Task: estimate the DFT-HSE06 result for N on C's site next to a vacancy of Si in 4H-SiC in P63mc (4H polytype, charge -1, spin 1, on the hexagonal site of C and the quasi-cubic site of Si, about Cs symmetry, nucleus: C with 4 Si at 1.87 to 1.90 Å, 2.95 Å from the atom with the most spin, mean of 2 alike).
Answer: A_iso(¹³C) 6.25 MHz, dipolar part of the ¹³C hyperfine interaction, (A∥ − A_iso)/2 2.67 MHz, spin density integrated over the atom's Voronoi cell 0.044 electrons, atomic s spin population ρs (PAW sphere) 0.003 electrons and spin-up minus spin-down p occupation in the atom's PAW sphere 0.027 electrons